Ta5Ni4As4 (I4/m, #87) / r2SCAN / volume per atom: 14.3 A^3/atom
DyBO3 (P212121, #19) / PBE / E_f: -3.02 eV per atom
Rb2MnTe2 (Ibam) / r2SCAN+rVV10 / total magnetic moment per atom: 0.00 Bohr magnetons per atom
GdBeSi (I41md, #109) / r2SCAN / density: 6.02 g/cm³ / cohesive energy Ec: 4.80 eV per atom / N(EF): 0.458 per eV per atom
CaMn2Bi2 (P-3m1, #164) / r2SCAN / total magnetic moment per atom: 0.00 Bohr magnetons per atom
YC2O4Br3 (C2/m, #12) / r2SCAN+rVV10 / E_f: -1.61 eV per atom
FeV3O8 (Cm, #8) / r2SCAN+U / density: 4.05 g/cm³ / formation energy with respect to competing phases: 16 meV/atom
KFeS2 (C2/c) / HSE06 / HSE06 band gap: 2.43 eV; vs lab value: band gap = 0.35 eV
Er5Ru2Zn2 (I4/mmm, #139) / r2SCAN / E_f: -0.42 eV per atom
PbCO3 (Pmmn) / r2SCAN+rVV10 / total magnetic moment per atom: 0.00 Bohr magnetons per atom
Y2FeBr2 (P21/m, #11) / r2SCAN+rVV10 / total magnetic moment per atom: 0.00 Bohr magnetons per atom
NaLaFeO4 (P4/nmm, #129) / r2SCAN+U+rVV10 (remark: the magnetic order is undecided) / site magnetic moment (max.): 3.22 Bohr magnetons / magnetisation μ0M: 0.52 T / magnitude of the spin polarization at the Fermi level: 100 % / ferromagnetic stabilization energy relative to the lowest competing magnetic order: 2 meV per magnetic atom
SrPt3Zn2 (P6/mmm, #191) / r2SCAN / E_f: -0.83 eV per atom
SrIn2P2 (P63/mmc, #194) / r2SCAN+rVV10 / density: 4.83 g/cm³ / formation energy with respect to competing phases: -72 meV/atom / cohesive energy Ec: 3.65 eV per atom
Na11HgMo4F22 (P1, #1) / r2SCAN+U / total magnetic moment per atom: 0.00 Bohr magnetons per atom
LiMnPd2O4 (Cccm) / r2SCAN+U / E_f: -1.37 eV per atom